DFT (r2SCAN) predicts that Li4SrP2 (space group P63/mmc) has a crystallographic density D_x of 2.36 g/cm^3, an energy above the convex hull of competing phases of 25 meV/atom and an atomization energy per atom of 3.07 eV/atom.